First-principles data

At the GFN1-xTB (tight binding) level, Sn6SiC (space group P3m1) (+1.5% biaxial strain in the (0001) plane) shows a lowest optical phonon at the zone centre (negative if imaginary) of -32.88 cm⁻¹.

According to DFT (PBEsol), LiRu3Si2 (space group P4/mmm) has a lowest optical phonon at the zone centre (negative if imaginary) of 69.63 cm⁻¹.

At the DFT (PBEsol) level, MgRa2F6 (space group I4/mmm) (in the Ba2MgF6 lattice) shows a lowest optical phonon at the zone centre (negative if imaginary) of 67.94 cm⁻¹, a mean electronic relative permittivity of 2.694, a long-wavelength refractive index (mean over directions) of 1.641 and a birefringence (extraordinary less ordinary index) of -0.010.

At the HSE06 hybrid DFT level, L12 TaRh3 (space group Pm-3m) shows a lowest optical phonon at the zone centre (negative if imaginary) of 127.2 cm⁻¹.

At the PET-MAD-S 1.6 (machine-learned potential) level, TaNb2VC4 (space group Pmmm) shows a lowest optical phonon at the zone centre (negative if imaginary) of 90.53 cm⁻¹.

According to MACE-MPA-0 (machine-learned potential), NbBiO4 (space group C2/c) (+2% biaxial (001) strain at constant perpendicular cell length) has a lowest optical phonon at the zone centre (negative if imaginary) of 26.44 cm⁻¹.

According to SevenNet-l3i5 (machine-learned potential), Ag2CdGeS2Se2 (space group Fmm2) has a lowest optical phonon at the zone centre (negative if imaginary) of 29.43 cm⁻¹.

According to PET-MAD-S 1.6 (machine-learned potential), ZrRhPdAu (space group Pmmm) has a lowest optical phonon at the zone centre (negative if imaginary) of 109.4 cm⁻¹.

According to DFT-LDA, SnPtCd (space group F-43m) has a lowest optical phonon at the zone centre (negative if imaginary) of 139.7 cm⁻¹.

At the MACE-MPA-0 (machine-learned potential) level, TiHfBS (space group P63mc) shows a lowest optical phonon at the zone centre (negative if imaginary) of 66.32 cm⁻¹.

At the DFT (PBEsol) level, GaInLi2Se4 (space group I-4) (at 1.5 gigapascals) shows a lowest optical phonon at the zone centre (negative if imaginary) of 57.65 cm⁻¹, a mean electronic relative permittivity of 6.103, a long-wavelength refractive index (mean over directions) of 2.470 and a birefringence (extraordinary less ordinary index) of 0.080.

According to N12, AuSbSn (space group F-43m) has a lowest optical phonon at the zone centre (negative if imaginary) of 90.33 cm⁻¹.